Calculated properties

bare Ru(0001) versus 4H-SiC(0001), with one OH on each top Si atom, initial uptake of tricarbonyl(trimethylenemethane)ruthenium with no inhibitor, precursor at 10 Pa
functional: transition-state theory on optB88-vdW//r2SCAN+rVV10 (no better than guessing on published processes)
remark: r2SCAN+rVV10 missed its lab check on sticking probabilities; first steps on ideal surfaces, not a film's selectivity; this approach missed its lab check on selectivity; uptake on Ru(0001) may be too high; uptake on hydroxylated SiC may be too high
log₁₀(r(Ru(0001))/r(hydroxylated SiC)), T = 150 °C: 18.7
log₁₀(r(Ru(0001))/r(hydroxylated SiC)), T = 250 °C: 15.8
log₁₀(r(Ru(0001))/r(hydroxylated SiC)), T = 350 °C: 13.9